DFT results

With r2SCAN meta-GGA, we obtain for an In atom (bonded to 6 O at 2.07 to 2.39 Å) (the higher in coupling of 2 such) in amorphous indium-zinc oxide (5:1 In:Zn) (pristine structure from quench run 3) (remark: such values missed their lab check, which had only other elements; a learned potential made the glass; the sign means little, as η is near 1) a ¹¹⁵In C_Q of -93 MHz and a η<sub>Q</sub> of 0.92. With HSE06 on r²SCAN geometries, we obtain for an In atom (bonded to 5 O at 2.02 to 2.28 Å) in amorphous indium-gallium oxide (2:1 In:Ga) (pristine structure from quench run 6) (remark: such values missed their lab check, which had only other elements; a learned potential made the glass) a ¹¹⁵In C_Q of -113 MHz.